r²SCAN gives an In atom (bonded to 7 O; to 6 O without the defect; 3.53 Å from the defect) at an O vacancy holding one H (charge +1; as H on metal; the missing O was bonded to 1 In and 2 Ga; nearest metals In at 1.6 Å, Ga at 1.9 Å, Ga at 3.2 Å, In at 3.2 Å and Ga at 3.3 Å) in amorphous indium-gallium oxide (2:1 In:Ga) (remark: such values missed their lab check, which had only other elements; a learned potential made the glass; includes a lasting rearrangement of the glass) a quadrupole coupling C_Q of ¹¹⁵In of 128 MHz and a field-gradient asymmetry η of 0.08. r²SCAN on r²SCAN+rVV10 geometries gives an N atom (in N2, which has no bond to the surface; bonded to N; one of 2 alike) of reacted N2O (split into N2 (with no bond to the surface) and O (on Si)) on H/Si(110) (1 ML, one H on each top Si) (surface coverage 0.80 nm⁻²) (remark: other products may be lower; less sure, as electrons probably drifted into a level that the hole pulls down; a charge-transfer final state, so the main line may lie higher) a Bader charge of N (with the core hole, counting its charge) of -0.61 e and an adsorbate's gain of Bader electrons with the core hole (which overstates the charge transfer) of 0.62. harmonic transition-state theory on r²SCAN+rVV10//rev-vdW-DF2 gives the elementary step Ni(CO)<sub>4</sub>* → Ni(CO)<sub>3</sub>* + CO* over the Si termination of NiSi<sub>2</sub>(111) in the presence of preadsorbed hydrogen (5.2 atoms/nm²) (slab cell with a surface area of 1.15 nm²) (remark: the same calculation in rev-vdW-DF2 missed its lab check on clean surfaces' barriers; an adsorbed state may be short-lived; may be too fast, as any rise to the separated fragments isn't counted) a log10 of the forward rate constant in s⁻¹ (200 °C) of 9.4, a log10 of the forward rate constant in s⁻¹ (300 °C) of 9.8 and a log10 of the forward rate constant in s⁻¹ (400 °C) of 10.0. r²SCAN+rVV10 gives the removal of one surface atom as Ru(g) on N-covered Ru(10-10) at a coverage of 8.7 N atoms/nm², starting from the clean surface (0.92 nm² slab cell) (remark: not checked against measurements; an upper bound; its electronic state is in doubt; r2SCAN+rVV10's magnetism here may be an artefact) a removal energy (at the easiest site found, with any ligands taken from the surface) of 7.72 eV.